Mg diffusion along the coincidence interface of Cu(111) with Ru(0001) (matched at 13:12 surface cells, rotated by 16.1°, Ru strained by -2.7% and -2.7%) was studied in r2SCAN (remark: this method missed its lab check; an idealized interface), where its substitutional magnesium energy relative to the most stable magnesium state there equals 0.00 eV and its energy of the Mg_Cu–v_Cu pair above the most favourable Mg configuration there equals 0.66 eV.
Within RPBE, diffusion of magnesium in bulk molybdenum (remark: the same calculation in r2SCAN missed its lab check) is found to have a substitutional magnesium energy relative to the most stable magnesium state there of 0.00 eV and an energy of the Mg_Mo–v_Mo pair above the most favourable Mg configuration there of 2.62 eV.